| Compound | Space group | Theory | Result |
|---|---|---|---|
| PtRhCuAl | P42/mmc | optPBE-vdW | volume 13.8 Å³/atom |
| Al3GaP2As2 | #160 | PBEsol | lowest optical phonon at the zone centre (negative if imaginary) 59.18 cm⁻¹ |